| compound | space group | method | result |
|---|---|---|---|
| Y₆TeO₁₂ | R3̄ | DFT-r2SCAN | single-axis rms displacement u_rms (Y, 0 K) 0.034 Å; single-axis rms displacement u_rms (Te, 0 K) 0.027 Å; single-axis rms displacement u_rms (O, 0 K) 0.055 Å |
| Bi₂MgSrNa₂ | Pmc2₁ | r²SCAN+rVV10 | single-axis rms displacement u_rms (Na, 0 K) 0.080 Å; single-axis rms displacement u_rms (Sr, 0 K) 0.046 Å; single-axis rms displacement u_rms (Mg, 0 K) 0.064 Å; single-axis rms displacement u_rms (Bi, 0 K) 0.038 Å |